Computed values

At the LDA level, an ultrathin sheet of sudovikovite (PtSe2) (3 layers) (remark: doubtful) shows a work function φ of 4.92 eV. At the RPBE level, the hexagonal SrPtAs(11-20) surface (space group P6_3/mmc) (6.3 Å film) (remark: doubtful: it includes the strain energy of another functional's geometry) shows an E_surf of 0.86 J m⁻². According to PBEsol, Hf substituting for Zr in reidite (ZrSiO4) (space group I41/a) (1 in 4) has a calculated largest eigenvalue gap in the neighborhood of the Fermi level of 4.296 eV and a calculated energy gap between occupied and unoccupied states of 4.296 eV. In the lab, undoped ZrSiO4 (amorphous) shows a band gap of 6.0 eV. According to PET-MAD-S 1.6 (machine-learned potential), monoclinic HfWO4 (space group P2_1) has a volume per atom of 10.9 A^3/atom. According to PBE+D4, an ultrathin sheet of monoclinic As4S3Se3 (space group Cm) (1 layer) has a calculated band gap of 0.86 eV. Measurements on bulk As4S3Se3 (amorphous) find an optical gap of 2.0 eV. According to LDA+U, Bi substituting for Ti (BiTi) in tetragonal Sr2HfTiO6 (space group I4/m) (1 in 4) (remark: doubtful) has a total spin magnetic moment of the cell of 0.073 Bohr magnetons and a largest single-site spin moment (m_max) of 0.015 Bohr magnetons. At the PBE+D3(BJ) level, an ultrathin sheet of monoclinic CdZnCl2Br2 (space group Cm) (2 layers) shows a cleaving energy of 0.21 J m⁻². According to PBEsol, the α-Sn(111) surface (11.3 Å film, hydrogen-capped) has a film thickness t between the outermost non-hydrogen atom centers of 8.357 Å and a smallest separation between two non-hydrogen atoms of 2.814 Å. At the MACE-MPA-0 (machine-learned potential) level, Ga substituting for Si (GaSi) (next to 2 Co and 2 Ni) in triclinic Co3NiSi8 (space group P-1) (1 in 24) shows an energy of substitution of 0.22 eV. According to rSCAN, orthorhombic TaV2C3 (space group Immm) has a density of states within about 0.4 eV of the Fermi energy of 0.526 states/eV per atom. At the PET-MAD-S 1.6 (machine-learned potential) level, the rhombohedral SrAgCuSi(11-20) surface (space group R3m) (8.4 Å film) shows an E_surf of 0.93 J m⁻². At the WC level, a neutral In vacancy (site 1 of 4) in In4TeSe2S (space group P3m1) (32-atom cell) (remark: doubtful) shows a total spin magnetic moment of the cell of 0.215 Bohr magnetons and a largest single-site spin moment (m_max) of 0.023 Bohr magnetons. According to PBEsol, trigonal PdNi (space group P-3m1) has a density of states within about 0.2 eV of the Fermi energy of 1.962 states/eV per atom, a Fermi-surface average of vF of 2.055 10⁵ m/s, a spin polarisation near the Fermi level of -74.10 % and a largest single-site spin moment (m_max) of 0.786 Bohr magnetons. At the rev-vdW-DF2 level, a sheet of SnGeSe2 (space group Pmc21) (1 layer) shows a cleaving energy of 0.50 J m⁻². According to PBEsol, a (001) film of NiFe (about 9 Å thick ({10-10} on the underlying hexagonal axes), with Cu for the outermost Fe) has a density of states within about 0.2 eV of the Fermi energy of 0.886 states/eV per atom, a spin polarisation near the Fermi level of -52.62 % and a largest single-site spin moment (m_max) of 2.517 Bohr magnetons. According to PBEsol, orthorhombic Zn5S2Se2Te (space group Imm2) has a lattice parameter a of 3.976 Å, a unit-cell parameter b of 3.977 Å and a c of 27.91 Å.